First-principles data

We ran harmonic transition-state theory on RPBE//rev-vdW-DF2 on the surface reaction SiC(a) → C(a) + Si(a) on the Mo(321) facet and found that its log10(k$_{f}$/s⁻¹) at 200 °C is 5.8, its log10(k$_{f}$/s⁻¹) at 300 °C is 7.1, its log10(k$_{f}$/s⁻¹) at 400 °C is 7.9 and its log10 k$_{b}$ (s⁻¹ per site, unit coverages) at 300 °C is 7.2.
When the reaction SiCl* + H* → HCl* + Si* on Si-terminated ZrSi2(021) (axes c < a < b) is calculated with harmonic transition-state theory on rev-vdW-DF2 (remark: this method missed its lab check on barriers), the log10 of the forward rate constant in s⁻¹ at 200 °C, per site at unit coverages is -6.2, the log10 of the forward rate constant in s⁻¹ at 300 °C, per site at unit coverages is -2.9, the log10 of the forward rate constant in s⁻¹ at 400 °C, per site at unit coverages is -0.5 and the log10 k$_{b}$ (s⁻¹ per site, unit coverages) at 300 °C is 10.6.